{"compound": "interstitial oxygen impurity at the 31° asymmetrical (-5 -3 4)/(-3 2 1) boundary in CuAl₂ (θ phase)", "system": "site no. 63 of 88 in order of increasing energy from a machine-learning potential, 0.91 solutes per nm²", "method": "r²SCAN", "closest O-Al approach [angstrom]": 1.80, "Voronoi volume of the O solute [Å^3]": 10.6}
{"compound": "Ti₂AlC", "space_group": "P6₃/mmc", "system": "diffusion of interstitial oxygen, highest saddle point for diffusion in the (001) plane, O coordinated by 1 Al and 2 Ti", "method": "r²SCAN", "d_min(O-Al) [angstrom]": 1.80, "d_min(O-Ti) [angstrom]": 1.98, "d(O–nearest ideal Al site) [angstrom]": 1.59, "jump length of O [angstrom]": 1.81}
{"compound": "Al (aluminum)", "space_group": "Fm-3m", "system": "W-O pair (W on Al's site and interstitial O), separated by 4.31 Å, 1 host atom adjacent to both, 4 Al around O, 108-site supercell", "method": "r²SCAN", "d_min(O-Al) [angstrom]": 1.86}
{"compound": "TiAlN₂", "space_group": "I4₁/amd", "system": "O trapped at a vacancy of Al, O with 2 Al, 3 Ti and 1 N neighbors, host N shifted off-site", "method": "r²SCAN", "d_min(O-Al) [angstrom]": 1.83, "d_min(O-Ti) [angstrom]": 2.14, "d_min(O-N) [angstrom]": 2.34, "O–vacancy distance (vacancy on the nearest ideal N site) [angstrom]": 0.36, "off-centre distance of O from the nearest Al vacancy site [angstrom]": 2.4}
{"compound": "interstitial O atom at the asymmetrical (3 -4 0)/(2 -11 10) boundary of a Σ75 (52.2°) bicrystal of CsCl-type NiAl", "system": "site no. 3 of 141 in order of increasing energy from a machine-learning potential, 0.81 solutes per nm²", "method": "r²SCAN", "remark": "may depend on the cell's size", "closest O-Al approach [angstrom]": 1.90, "Voronoi volume of the O solute [Å^3]": 9.2}
{"compound": "ScAl", "space_group": "Pm-3m", "system": "interstitial O, most stable site, O next to 2 Al and 4 Sc", "method": "r²SCAN", "d_min(O-Al) [angstrom]": 1.90, "d_min(O-Sc) [angstrom]": 2.30, "d(O–nearest ideal Al site) [angstrom]": 1.69}